Relaxed structures from a DFT study of an adlayer of N(CH3)3 on Al/Cu-terminated η2-CuAl(001) (axes b < c < a)

They can include metastable forms and reference structures, such as a clean host or a free molecule. Learned potentials proposed many of the starting structures, and made any amorphous part.

A slab (Al60C3Cu55H9N), relaxed in rev-vdW-DF2 with the first 80 atoms held:
128
Lattice="11.861 0 0 -5.7262 10.3872 0 0 0 30" pbc="T T F"
Al 3.222 1.439 6
Cu 5.719 1.651 6.026
Al -0.295 3.516 6
Cu 2.202 3.728 6.026
Al 8.048 5.594 6
Cu -1.315 5.806 6.026
Al 4.531 7.671 6
Cu 7.028 7.883 6.026
Al 1.013 9.749 6
Cu 3.511 9.961 6.026
Al 8.217 1.863 6.053
Al 4.699 3.94 6.053
Al 1.182 6.018 6.053
Al -2.335 8.095 6.053
Al 6.008 10.173 6.053
Cu 1.074 1.818 7.314
Cu 9.417 3.895 7.314
Cu 5.9 5.973 7.314
Cu 2.382 8.05 7.314
Cu -1.135 10.128 7.314
Cu 10.333 1.429 7.399
Cu 6.815 3.507 7.399
Cu 3.298 5.584 7.399
Cu -0.219 7.662 7.399
Cu -3.737 9.739 7.399
Al 5.745 1.694 8.638
Al 2.228 3.772 8.638
Al -1.29 5.849 8.638
Al 7.054 7.926 8.638
Al 3.536 10.004 8.638
Al 2.954 0.985 8.86
Al -0.563 3.063 8.86
Al 7.78 5.14 8.86
Al 4.263 7.217 8.86
Al 0.745 9.295 8.86
Al 0.163 0.276 9.083
Al 8.507 2.353 9.083
Al 4.989 4.431 9.083
Al 1.472 6.508 9.083
Al -2.046 8.586 9.083
Cu 7.436 0.541 10.321
Cu 3.919 2.618 10.321
Cu 0.401 4.696 10.321
Cu -3.116 6.773 10.321
Cu 5.227 8.851 10.321
Cu 4.834 0.152 10.406
Cu 1.317 2.229 10.406
Cu -2.201 4.307 10.406
Cu 6.143 6.384 10.406
Cu 2.625 8.462 10.406
Al 9.552 0.107 11.668
Cu 0.189 0.319 11.694
Al 2.686 0.531 11.72
Al 6.035 2.185 11.668
Cu 8.532 2.397 11.694
Al -0.832 2.608 11.72
Al 2.517 4.262 11.668
Cu 5.015 4.474 11.694
Al 7.512 4.686 11.72
Al -1 6.34 11.668
Cu 1.497 6.551 11.694
Al 3.995 6.763 11.72
Al -4.518 8.417 11.668
Cu -2.02 8.629 11.694
Al 0.477 8.841 11.72
Cu 7.404 0.486 12.982
Cu 3.886 2.564 12.982
Cu 0.369 4.641 12.982
Cu -3.148 6.718 12.982
Cu 5.195 8.796 12.982
Cu 4.802 0.097 13.067
Cu 1.284 2.175 13.067
Cu -2.233 4.252 13.067
Cu 6.111 6.33 13.067
Cu 2.593 8.407 13.067
Al 0.214 0.362 14.305
Al 8.557 2.44 14.305
Al 5.04 4.517 14.305
Al 1.523 6.595 14.305
Al -1.995 8.672 14.305
Al 5.794 1.761 14.533
Al 2.265 3.835 14.545
Al -1.252 5.912 14.546
Al 7.089 8.002 14.533
Al 3.562 10.048 14.575
Al 4.315 7.255 14.746
Al 0.753 9.359 14.746
Al 2.99 1.041 14.76
Al -0.531 3.116 14.766
Al 7.811 5.198 14.76
Cu 10.252 1.292 16.096
Cu 6.735 3.379 16.072
Cu 3.222 5.46 16.074
Cu -0.292 7.535 16.074
Cu -3.81 9.607 16.072
Cu 7.728 0.984 16.204
Cu 4.188 3.069 16.181
Cu 0.677 5.162 16.195
Cu -2.852 7.226 16.181
Cu 5.474 9.32 16.204
Al 0.628 1.053 17.044
Al 8.963 3.138 17.041
Al 5.421 5.173 17.116
Al 1.94 7.302 17.089
Al -1.604 9.322 17.116
Cu 4.367 7.403 17.248
Cu 0.858 9.476 17.247
Cu 3.066 1.158 17.271
Al 5.536 1.318 17.304
Cu -0.451 3.252 17.275
Al 2.025 3.418 17.336
Cu 7.877 5.322 17.271
Al -1.502 5.501 17.337
Al 6.825 7.562 17.303
Al 3.363 9.71 17.545
H 11.255 0.617 19.546
H 9.243 1.851 19.539
N 3.604 10.125 19.64
H 7.655 1.034 19.703
H 5.519 9.22 19.725
C 8.704 1.026 20.027
C 5.033 10.154 20.038
H 3.389 8.068 20.103
H 1.865 9.001 20.095
C 2.927 9.026 20.376
H 8.761 1.156 21.122
H 5.115 10.273 21.132
H 3.024 9.194 21.463

A slab (Al60C3Cu55H9N), relaxed in rev-vdW-DF2 with the first 80 atoms held:
128
Lattice="11.861 0 0 -5.7262 10.3872 0 0 0 30" pbc="T T F"
Al 3.222 1.439 6
Cu 5.719 1.651 6.026
Al -0.295 3.516 6
Cu 2.202 3.728 6.026
Al 8.048 5.594 6
Cu -1.315 5.806 6.026
Al 4.531 7.671 6
Cu 7.028 7.883 6.026
Al 1.013 9.749 6
Cu 3.511 9.961 6.026
Al 8.217 1.863 6.053
Al 4.699 3.94 6.053
Al 1.182 6.018 6.053
Al -2.335 8.095 6.053
Al 6.008 10.173 6.053
Cu 1.074 1.818 7.314
Cu 9.417 3.895 7.314
Cu 5.9 5.973 7.314
Cu 2.382 8.05 7.314
Cu -1.135 10.128 7.314
Cu 10.333 1.429 7.399
Cu 6.815 3.507 7.399
Cu 3.298 5.584 7.399
Cu -0.219 7.662 7.399
Cu -3.737 9.739 7.399
Al 5.745 1.694 8.638
Al 2.228 3.772 8.638
Al -1.29 5.849 8.638
Al 7.054 7.926 8.638
Al 3.536 10.004 8.638
Al 2.954 0.985 8.86
Al -0.563 3.063 8.86
Al 7.78 5.14 8.86
Al 4.263 7.217 8.86
Al 0.745 9.295 8.86
Al 0.163 0.276 9.083
Al 8.507 2.353 9.083
Al 4.989 4.431 9.083
Al 1.472 6.508 9.083
Al -2.046 8.586 9.083
Cu 7.436 0.541 10.321
Cu 3.919 2.618 10.321
Cu 0.401 4.696 10.321
Cu -3.116 6.773 10.321
Cu 5.227 8.851 10.321
Cu 4.834 0.152 10.406
Cu 1.317 2.229 10.406
Cu -2.201 4.307 10.406
Cu 6.143 6.384 10.406
Cu 2.625 8.462 10.406
Al 9.552 0.107 11.668
Cu 0.189 0.319 11.694
Al 2.686 0.531 11.72
Al 6.035 2.185 11.668
Cu 8.532 2.397 11.694
Al -0.832 2.608 11.72
Al 2.517 4.262 11.668
Cu 5.015 4.474 11.694
Al 7.512 4.686 11.72
Al -1 6.34 11.668
Cu 1.497 6.551 11.694
Al 3.995 6.763 11.72
Al -4.518 8.417 11.668
Cu -2.02 8.629 11.694
Al 0.477 8.841 11.72
Cu 7.404 0.486 12.982
Cu 3.886 2.564 12.982
Cu 0.369 4.641 12.982
Cu -3.148 6.718 12.982
Cu 5.195 8.796 12.982
Cu 4.802 0.097 13.067
Cu 1.284 2.175 13.067
Cu -2.233 4.252 13.067
Cu 6.111 6.33 13.067
Cu 2.593 8.407 13.067
Al 0.214 0.362 14.305
Al 8.557 2.44 14.305
Al 5.04 4.517 14.305
Al 1.523 6.595 14.305
Al -1.995 8.672 14.305
Al 5.794 1.761 14.533
Al 2.265 3.835 14.545
Al -1.252 5.912 14.546
Al 7.089 8.002 14.533
Al 3.562 10.048 14.575
Al 4.315 7.255 14.746
Al 0.753 9.359 14.746
Al 2.99 1.041 14.76
Al -0.531 3.116 14.766
Al 7.811 5.199 14.76
Cu 10.252 1.292 16.096
Cu 6.735 3.379 16.072
Cu 3.222 5.46 16.074
Cu -0.291 7.535 16.074
Cu -3.809 9.607 16.072
Cu 7.728 0.984 16.204
Cu 4.188 3.069 16.181
Cu 0.677 5.162 16.195
Cu -2.851 7.226 16.181
Cu 5.474 9.32 16.203
Al 0.628 1.053 17.044
Al 8.963 3.138 17.041
Al 5.421 5.173 17.117
Al 1.941 7.302 17.089
Al -1.604 9.322 17.116
Cu 4.367 7.403 17.248
Cu 0.858 9.476 17.247
Cu 3.066 1.158 17.271
Al 5.536 1.318 17.305
Cu -0.451 3.252 17.275
Al 2.025 3.418 17.336
Cu 7.877 5.322 17.271
Al -1.501 5.501 17.337
Al 6.825 7.562 17.303
Al 3.363 9.71 17.545
H 11.26 0.608 19.547
H 9.253 1.851 19.538
N 3.606 10.125 19.639
H 7.662 1.041 19.701
H 5.515 9.211 19.726
C 8.711 1.028 20.026
C 5.034 10.147 20.038
H 3.381 8.068 20.103
H 1.861 9.009 20.093
C 2.923 9.029 20.375
H 8.767 1.159 21.12
H 5.115 10.267 21.133
H 3.02 9.197 21.462

A slab (Al60C3Cu55H9N), relaxed in rev-vdW-DF2 with the first 80 atoms held:
128
Lattice="11.861 0 0 -5.7262 10.3872 0 0 0 30" pbc="T T F"
Al 3.222 1.439 6
Cu 5.719 1.651 6.026
Al -0.295 3.516 6
Cu 2.202 3.728 6.026
Al 8.048 5.594 6
Cu -1.315 5.806 6.026
Al 4.531 7.671 6
Cu 7.028 7.883 6.026
Al 1.013 9.749 6
Cu 3.511 9.961 6.026
Al 8.217 1.863 6.053
Al 4.699 3.94 6.053
Al 1.182 6.018 6.053
Al -2.335 8.095 6.053
Al 6.008 10.173 6.053
Cu 1.074 1.818 7.314
Cu 9.417 3.895 7.314
Cu 5.9 5.973 7.314
Cu 2.382 8.05 7.314
Cu -1.135 10.128 7.314
Cu 10.333 1.429 7.399
Cu 6.815 3.507 7.399
Cu 3.298 5.584 7.399
Cu -0.219 7.662 7.399
Cu -3.737 9.739 7.399
Al 5.745 1.694 8.638
Al 2.228 3.772 8.638
Al -1.29 5.849 8.638
Al 7.054 7.926 8.638
Al 3.536 10.004 8.638
Al 2.954 0.985 8.86
Al -0.563 3.063 8.86
Al 7.78 5.14 8.86
Al 4.263 7.217 8.86
Al 0.745 9.295 8.86
Al 0.163 0.276 9.083
Al 8.507 2.353 9.083
Al 4.989 4.431 9.083
Al 1.472 6.508 9.083
Al -2.046 8.586 9.083
Cu 7.436 0.541 10.321
Cu 3.919 2.618 10.321
Cu 0.401 4.696 10.321
Cu -3.116 6.773 10.321
Cu 5.227 8.851 10.321
Cu 4.834 0.152 10.406
Cu 1.317 2.229 10.406
Cu -2.201 4.307 10.406
Cu 6.143 6.384 10.406
Cu 2.625 8.462 10.406
Al 9.552 0.107 11.668
Cu 0.189 0.319 11.694
Al 2.686 0.531 11.72
Al 6.035 2.185 11.668
Cu 8.532 2.397 11.694
Al -0.832 2.608 11.72
Al 2.517 4.262 11.668
Cu 5.015 4.474 11.694
Al 7.512 4.686 11.72
Al -1 6.34 11.668
Cu 1.497 6.551 11.694
Al 3.995 6.763 11.72
Al -4.518 8.417 11.668
Cu -2.02 8.629 11.694
Al 0.477 8.841 11.72
Cu 7.404 0.486 12.982
Cu 3.886 2.564 12.982
Cu 0.369 4.641 12.982
Cu -3.148 6.718 12.982
Cu 5.195 8.796 12.982
Cu 4.802 0.097 13.067
Cu 1.284 2.175 13.067
Cu -2.233 4.252 13.067
Cu 6.111 6.33 13.067
Cu 2.593 8.407 13.067
Al 0.214 0.362 14.305
Al 8.557 2.44 14.305
Al 5.04 4.517 14.305
Al 1.523 6.595 14.305
Al -1.995 8.672 14.305
Al 5.793 1.784 14.519
Al 2.283 3.856 14.52
Al -1.255 5.91 14.53
Al 7.097 8 14.511
Al 3.572 10.064 14.53
Al 2.99 1.045 14.771
Al -0.525 3.111 14.76
Al 7.804 5.182 14.751
Al 4.288 7.259 14.751
Al 0.769 9.352 14.76
Cu 10.247 1.289 16.063
Cu 6.693 3.393 16.111
Cu 3.258 5.423 16.11
Cu -0.301 7.518 16.064
Cu -3.822 9.594 16.069
Cu 7.695 0.976 16.175
Cu 4.182 3.064 16.207
Cu 0.658 5.133 16.175
Cu -2.861 7.202 16.166
Cu 5.48 9.281 16.166
Al 0.57 0.972 17.132
Al 8.919 3.074 17.098
Al 1.904 7.217 17.097
Al -1.633 9.277 17.133
Al 5.497 1.26 17.235
Al 1.968 3.345 17.238
Al 6.779 7.461 17.215
Cu 3.035 1.122 17.28
Cu -0.487 3.213 17.268
Cu 7.864 5.284 17.252
Al -1.527 5.461 17.31
Cu 4.349 7.361 17.252
Cu 0.84 9.434 17.268
Al 3.311 9.609 17.31
Al 5.35 5.041 17.511
H 5.253 2.608 19.63
H 3.233 3.848 19.634
N 5.161 4.724 19.649
H 6.84 3.435 19.732
H 3.251 5.638 19.736
H 6.907 5.862 20.048
C 5.797 3.454 20.075
C 3.742 4.716 20.078
H 5.384 6.795 20.053
C 5.85 5.843 20.344
H 5.763 3.366 21.175
H 3.681 4.645 21.178
H 5.768 5.704 21.436

A slab (Al60C3Cu55H9N), relaxed in rev-vdW-DF2 with the first 80 atoms held:
128
Lattice="11.861 0 0 -5.7262 10.3872 0 0 0 30" pbc="T T F"
Al 3.222 1.439 6
Cu 5.719 1.651 6.026
Al -0.295 3.516 6
Cu 2.202 3.728 6.026
Al 8.048 5.594 6
Cu -1.315 5.806 6.026
Al 4.531 7.671 6
Cu 7.028 7.883 6.026
Al 1.013 9.749 6
Cu 3.511 9.961 6.026
Al 8.217 1.863 6.053
Al 4.699 3.94 6.053
Al 1.182 6.018 6.053
Al -2.335 8.095 6.053
Al 6.008 10.173 6.053
Cu 1.074 1.818 7.314
Cu 9.417 3.895 7.314
Cu 5.9 5.973 7.314
Cu 2.382 8.05 7.314
Cu -1.135 10.128 7.314
Cu 10.333 1.429 7.399
Cu 6.815 3.507 7.399
Cu 3.298 5.584 7.399
Cu -0.219 7.662 7.399
Cu -3.737 9.739 7.399
Al 5.745 1.694 8.638
Al 2.228 3.772 8.638
Al -1.29 5.849 8.638
Al 7.054 7.926 8.638
Al 3.536 10.004 8.638
Al 2.954 0.985 8.86
Al -0.563 3.063 8.86
Al 7.78 5.14 8.86
Al 4.263 7.217 8.86
Al 0.745 9.295 8.86
Al 0.163 0.276 9.083
Al 8.507 2.353 9.083
Al 4.989 4.431 9.083
Al 1.472 6.508 9.083
Al -2.046 8.586 9.083
Cu 7.436 0.541 10.321
Cu 3.919 2.618 10.321
Cu 0.401 4.696 10.321
Cu -3.116 6.773 10.321
Cu 5.227 8.851 10.321
Cu 4.834 0.152 10.406
Cu 1.317 2.229 10.406
Cu -2.201 4.307 10.406
Cu 6.143 6.384 10.406
Cu 2.625 8.462 10.406
Al 9.552 0.107 11.668
Cu 0.189 0.319 11.694
Al 2.686 0.531 11.72
Al 6.035 2.185 11.668
Cu 8.532 2.397 11.694
Al -0.832 2.608 11.72
Al 2.517 4.262 11.668
Cu 5.015 4.474 11.694
Al 7.512 4.686 11.72
Al -1 6.34 11.668
Cu 1.497 6.551 11.694
Al 3.995 6.763 11.72
Al -4.518 8.417 11.668
Cu -2.02 8.629 11.694
Al 0.477 8.841 11.72
Cu 7.404 0.486 12.982
Cu 3.886 2.564 12.982
Cu 0.369 4.641 12.982
Cu -3.148 6.718 12.982
Cu 5.195 8.796 12.982
Cu 4.802 0.097 13.067
Cu 1.284 2.175 13.067
Cu -2.233 4.252 13.067
Cu 6.111 6.33 13.067
Cu 2.593 8.407 13.067
Al 0.214 0.362 14.305
Al 8.557 2.44 14.305
Al 5.04 4.517 14.305
Al 1.523 6.595 14.305
Al -1.995 8.672 14.305
Al 5.791 1.781 14.523
Al 2.284 3.859 14.516
Al -1.255 5.909 14.53
Al 7.097 8 14.511
Al 3.572 10.064 14.531
Al 2.989 1.045 14.771
Al -0.524 3.111 14.76
Al 7.804 5.183 14.752
Al 4.287 7.258 14.75
Al 0.77 9.351 14.759
Cu 10.246 1.289 16.064
Cu 6.693 3.394 16.109
Cu 3.257 5.421 16.113
Cu -0.301 7.518 16.064
Cu -3.823 9.594 16.069
Cu 7.693 0.977 16.175
Cu 4.182 3.063 16.207
Cu 0.656 5.133 16.175
Cu -2.861 7.202 16.165
Cu 5.48 9.28 16.167
Al 0.568 0.97 17.135
Al 8.918 3.075 17.096
Al 1.903 7.217 17.1
Al -1.631 9.28 17.128
Al 5.498 1.266 17.248
Al 1.963 3.342 17.227
Cu 4.348 7.36 17.25
Al 6.779 7.46 17.215
Cu 3.034 1.122 17.279
Cu -0.489 3.213 17.269
Cu 7.864 5.286 17.253
Al -1.527 5.461 17.31
Cu 0.84 9.435 17.268
Al 3.31 9.609 17.309
Al 5.351 5.04 17.511
H 5.546 2.639 19.641
H 3.37 3.599 19.62
N 5.164 4.724 19.649
H 3.149 5.377 19.701
H 6.999 3.675 19.776
H 5.11 6.811 20.03
C 5.956 3.553 20.096
C 3.752 4.531 20.059
H 6.74 6.08 20.068
C 5.687 5.93 20.343
H 5.907 3.462 21.195
H 3.684 4.467 21.16
H 5.601 5.792 21.435

A slab (Al60C6Cu55H18N2), relaxed in rev-vdW-DF2 with the first 80 atoms held:
141
Lattice="11.861 0 0 -5.7262 10.3872 0 0 0 30" pbc="T T F"
Al 3.222 1.439 6
Cu 5.719 1.651 6.026
Al -0.295 3.516 6
Cu 2.202 3.728 6.026
Al 8.048 5.594 6
Cu -1.315 5.806 6.026
Al 4.531 7.671 6
Cu 7.028 7.883 6.026
Al 1.013 9.749 6
Cu 3.511 9.961 6.026
Al 8.217 1.863 6.053
Al 4.699 3.94 6.053
Al 1.182 6.018 6.053
Al -2.335 8.095 6.053
Al 6.008 10.173 6.053
Cu 1.074 1.818 7.314
Cu 9.417 3.895 7.314
Cu 5.9 5.973 7.314
Cu 2.382 8.05 7.314
Cu -1.135 10.128 7.314
Cu 10.333 1.429 7.399
Cu 6.815 3.507 7.399
Cu 3.298 5.584 7.399
Cu -0.219 7.662 7.399
Cu -3.737 9.739 7.399
Al 5.745 1.694 8.638
Al 2.228 3.772 8.638
Al -1.29 5.849 8.638
Al 7.054 7.926 8.638
Al 3.536 10.004 8.638
Al 2.954 0.985 8.86
Al -0.563 3.063 8.86
Al 7.78 5.14 8.86
Al 4.263 7.217 8.86
Al 0.745 9.295 8.86
Al 0.163 0.276 9.083
Al 8.507 2.353 9.083
Al 4.989 4.431 9.083
Al 1.472 6.508 9.083
Al -2.046 8.586 9.083
Cu 7.436 0.541 10.321
Cu 3.919 2.618 10.321
Cu 0.401 4.696 10.321
Cu -3.116 6.773 10.321
Cu 5.227 8.851 10.321
Cu 4.834 0.152 10.406
Cu 1.317 2.229 10.406
Cu -2.201 4.307 10.406
Cu 6.143 6.384 10.406
Cu 2.625 8.462 10.406
Al 9.552 0.107 11.668
Cu 0.189 0.319 11.694
Al 2.686 0.531 11.72
Al 6.035 2.185 11.668
Cu 8.532 2.397 11.694
Al -0.832 2.608 11.72
Al 2.517 4.262 11.668
Cu 5.015 4.474 11.694
Al 7.512 4.686 11.72
Al -1 6.34 11.668
Cu 1.497 6.551 11.694
Al 3.995 6.763 11.72
Al -4.518 8.417 11.668
Cu -2.02 8.629 11.694
Al 0.477 8.841 11.72
Cu 7.404 0.486 12.982
Cu 3.886 2.564 12.982
Cu 0.369 4.641 12.982
Cu -3.148 6.718 12.982
Cu 5.195 8.796 12.982
Cu 4.802 0.097 13.067
Cu 1.284 2.175 13.067
Cu -2.233 4.252 13.067
Cu 6.111 6.33 13.067
Cu 2.593 8.407 13.067
Al 0.214 0.362 14.305
Al 8.557 2.44 14.305
Al 5.04 4.517 14.305
Al 1.523 6.595 14.305
Al -1.995 8.672 14.305
Al 2.271 3.844 14.534
Al 7.1 7.99 14.546
Al 3.57 10.076 14.545
Al 5.773 1.741 14.576
Al -1.262 5.896 14.576
Al 2.963 1.052 14.747
Al -0.51 3.103 14.747
Al 7.79 5.201 14.751
Al 4.297 7.276 14.759
Al 0.795 9.333 14.751
Cu 10.262 1.307 16.074
Cu 6.741 3.374 16.095
Cu 3.223 5.457 16.069
Cu -0.299 7.532 16.095
Cu -3.809 9.617 16.074
Cu 7.698 1.026 16.211
Cu 4.21 3.069 16.203
Cu 0.656 5.168 16.203
Cu -2.817 7.237 16.212
Cu 5.498 9.309 16.182
Al 9.005 3.189 17.024
Al 5.455 5.223 17.034
Al 1.939 7.297 17.038
Al -1.554 9.428 17.021
Al 0.605 1.023 17.117
Cu 3.063 1.181 17.255
Cu -0.444 3.252 17.255
Al 2.013 3.408 17.303
Cu 7.902 5.343 17.256
Cu 4.374 7.406 17.274
Al 6.854 7.578 17.331
Cu 0.865 9.499 17.257
Al 3.328 9.66 17.329
Al 5.576 1.415 17.531
Al -1.452 5.565 17.53
H 7.749 2.7 19.498
H 5.734 3.945 19.523
H 0.72 6.855 19.535
H -1.297 8.093 19.488
N 5.828 1.836 19.643
N -1.207 5.989 19.643
H 7.737 0.925 19.722
H 4.151 3.126 19.7
H 0.701 5.074 19.72
H -2.88 7.285 19.701
C 7.259 1.867 20.023
C 5.201 3.123 20.023
C 0.221 6.011 20.034
C -1.826 7.283 20.012
H 4.099 0.701 20.096
H -1.441 3.937 20.105
H 8.907 4.892 20.1
H -0.091 10.172 20.112
C 5.159 0.738 20.383
C -1.892 4.901 20.382
H 7.357 2.011 21.114
H 5.261 3.263 21.117
H 0.31 6.134 21.129
H -1.752 7.439 21.104
H 5.252 0.91 21.471
H -1.791 5.067 21.47

A slab (Al60C6Cu55H18N2), relaxed in rev-vdW-DF2 with the first 80 atoms held:
141
Lattice="11.861 0 0 -5.7262 10.3872 0 0 0 30" pbc="T T F"
Al 3.222 1.439 6
Cu 5.719 1.651 6.026
Al -0.295 3.516 6
Cu 2.202 3.728 6.026
Al 8.048 5.594 6
Cu -1.315 5.806 6.026
Al 4.531 7.671 6
Cu 7.028 7.883 6.026
Al 1.013 9.749 6
Cu 3.511 9.961 6.026
Al 8.217 1.863 6.053
Al 4.699 3.94 6.053
Al 1.182 6.018 6.053
Al -2.335 8.095 6.053
Al 6.008 10.173 6.053
Cu 1.074 1.818 7.314
Cu 9.417 3.895 7.314
Cu 5.9 5.973 7.314
Cu 2.382 8.05 7.314
Cu -1.135 10.128 7.314
Cu 10.333 1.429 7.399
Cu 6.815 3.507 7.399
Cu 3.298 5.584 7.399
Cu -0.219 7.662 7.399
Cu -3.737 9.739 7.399
Al 5.745 1.694 8.638
Al 2.228 3.772 8.638
Al -1.29 5.849 8.638
Al 7.054 7.926 8.638
Al 3.536 10.004 8.638
Al 2.954 0.985 8.86
Al -0.563 3.063 8.86
Al 7.78 5.14 8.86
Al 4.263 7.217 8.86
Al 0.745 9.295 8.86
Al 0.163 0.276 9.083
Al 8.507 2.353 9.083
Al 4.989 4.431 9.083
Al 1.472 6.508 9.083
Al -2.046 8.586 9.083
Cu 7.436 0.541 10.321
Cu 3.919 2.618 10.321
Cu 0.401 4.696 10.321
Cu -3.116 6.773 10.321
Cu 5.227 8.851 10.321
Cu 4.834 0.152 10.406
Cu 1.317 2.229 10.406
Cu -2.201 4.307 10.406
Cu 6.143 6.384 10.406
Cu 2.625 8.462 10.406
Al 9.552 0.107 11.668
Cu 0.189 0.319 11.694
Al 2.686 0.531 11.72
Al 6.035 2.185 11.668
Cu 8.532 2.397 11.694
Al -0.832 2.608 11.72
Al 2.517 4.262 11.668
Cu 5.015 4.474 11.694
Al 7.512 4.686 11.72
Al -1 6.34 11.668
Cu 1.497 6.551 11.694
Al 3.995 6.763 11.72
Al -4.518 8.417 11.668
Cu -2.02 8.629 11.694
Al 0.477 8.841 11.72
Cu 7.404 0.486 12.982
Cu 3.886 2.564 12.982
Cu 0.369 4.641 12.982
Cu -3.148 6.718 12.982
Cu 5.195 8.796 12.982
Cu 4.802 0.097 13.067
Cu 1.284 2.175 13.067
Cu -2.233 4.252 13.067
Cu 6.111 6.33 13.067
Cu 2.593 8.407 13.067
Al 0.214 0.362 14.305
Al 8.557 2.44 14.305
Al 5.04 4.517 14.305
Al 1.523 6.595 14.305
Al -1.995 8.672 14.305
Al 5.788 1.767 14.533
Al -1.243 5.913 14.546
Al 7.087 7.998 14.546
Al 2.255 3.819 14.576
Al 3.564 10.051 14.576
Al 3.008 1.026 14.748
Al 0.755 9.362 14.748
Al -0.554 3.124 14.751
Al 7.815 5.198 14.759
Al 4.312 7.255 14.751
Cu 10.259 1.297 16.096
Cu 6.74 3.379 16.069
Cu 3.218 5.455 16.095
Cu -0.292 7.54 16.074
Cu -3.808 9.617 16.074
Cu 7.727 0.992 16.202
Cu 4.173 3.09 16.202
Cu 0.7 5.16 16.212
Cu -2.845 7.232 16.182
Cu 5.489 9.337 16.211
Al 0.664 1.114 17.02
Al 8.972 3.143 17.038
Al 5.457 5.22 17.038
Al 1.964 7.352 17.02
Al -1.604 9.333 17.117
Cu 3.073 1.175 17.256
Al 5.53 1.33 17.301
Cu -0.441 3.267 17.256
Cu 7.892 5.329 17.274
Al -1.49 5.501 17.331
Cu 4.383 7.423 17.256
Al 6.845 7.583 17.331
Cu 0.854 9.491 17.256
Al 2.066 3.49 17.532
Al 3.367 9.726 17.532
H 11.222 0.722 19.483
H 9.151 1.864 19.535
H 4.25 4.758 19.535
H 2.251 6.022 19.483
N 2.312 3.919 19.643
N 3.624 10.148 19.643
H 7.613 0.968 19.727
H 4.207 2.979 19.727
H 0.656 5.237 19.692
H 5.578 9.333 19.692
C 8.666 1.014 20.037
C 3.739 3.924 20.037
C 1.709 5.221 20.006
C 5.056 10.248 20.007
H 2.048 1.871 20.111
H 0.549 2.848 20.102
H 3.537 8.087 20.102
H 1.958 8.929 20.11
C 1.611 2.842 20.385
C 3.019 9.015 20.385
H 10.886 0 21.098
H 8.734 1.152 21.131
H 3.827 4.05 21.131
H 1.781 5.379 21.098
H 1.714 3.01 21.472
H 3.116 9.186 21.472
